{"formula": "methylated a-SiO2 representing SiOCH, with surface densities of 2.8 nm⁻² for Si-CH3 and 1.4 nm⁻² for OH", "case": "reaction O-H* + MoO2Br2 → O-MoO2Br* + HBr, A = 1.45 nm² per cell", "xc": "HSE06-D3(BJ)//r²SCAN+rVV10", "remark": "r2SCAN+rVV10 missed its lab check on barriers; one patch of a glass that a learned potential made; the slab may have a lower form", "ETS − EIS, with the adsorbed state as initial state (IS) [eV]": 0.99, "ΔETS (vs. separated reactants) [eV]": 0.05}
{"formula": "Si(110) with H termination away from the reaction site", "case": "reaction SiH3* + H* → SiH2* + H2(g) (elimination from an adsorbed fragment; the group's H leaves with the other site's H) at two bonded surface atoms (Si-SiH3 and Si-H), A = 1.25 nm² per surface cell", "xc": "rev-vdW-DF2//r²SCAN+rVV10", "remark": "not checked against measurements", "activation energy Ea [eV]": 2.39}